formula; symmetry; case; method; remark; result
MgPb3S3Se; P1; neutral Pb vacancy (site 2 of 3), 32-atom cell, from the pure elements; DFT-HSE06; doubtful: it includes the strain energy of another functional's geometry; formation enthalpy 2.72 eV
HfSbS4; -; F_S center (next to 2 Hf and 1 Sb) in a sheet, site fraction 1/24; DFT-HSE06; -; ΔE_sub -3.33 eV
Zr4IrGa; I422, #97; neutral Zr_Ir center, 24-atom supercell, referenced to the pure elements; DFT-HSE06; doubtful: it includes the strain energy of another functional's geometry; formation enthalpy 2.80 eV
(11-20) LaPbSbO6 surface; P312, #149; d_slab = 5.5 Å; DFT-HSE06; -; valence band maximum below the vacuum level 7.77 eV